Within HSE06, Pt2Zn2Sn in P-3m1 is found to have a calculated energy band gap of 0.00 eV.
TaIrCo4 in F-43m was studied in WC, where its calculated energy band gap equals 0.00 eV.
tetragonal strontium tungstate (+1.6% strain applied along the [110] axis) was studied in SCAN0, where its calculated energy band gap equals 7.07 eV.
Within MS0, Ag2CdGeTeSe3 in Cm is found to have a calculated energy band gap of 0.00 eV.